At the r2SCAN+rVV10 level, a freestanding HfO2 membrane with (100) faces and 6 cation layers, derived from the polar oIII polymorph (Pca2_1) (P ∥ c, bare 1×2 slab cell, 2 Dy-for-Hf substitution(s) and 1 O vacancy per 51 Å², dopants mid-film) (remark: not checked against measurements; the doped film is only metastable) shows an ECN_av(Dy) of 5.9, an avg. bond length (Dy) of 2.226 Å, an average Bader charge on the dysprosium atoms of 2.08 e, a nearest-neighbor Dy–Dy distance of 3.67 Å, a distance from the O vacancy to the nearest Dy atom of 2.11 Å and a bond-vector change averaged over bonds far from the dopants of 0.12 Å.